Calculated properties

Crystal  Theory  Remark  Energy barrier for migration along [001] of the pair formed by Al on an Ir site and an Ir vacancy [eV]  Energy barrier for migration along [1-20] of the pair formed by Al on an Ir site and an Ir vacancy [eV]  Em(Al_i) along [001], interstitial or interstitialcy [eV]  Em(Al_i) along [1-20], interstitial or interstitialcy [eV]
Al diffusion along the Σ5 (210)[001] symmetric tilt grain boundary in fcc Ir  PBEsol  the same calculation in r2SCAN missed its lab check  1.49  2.08  1.62  2.38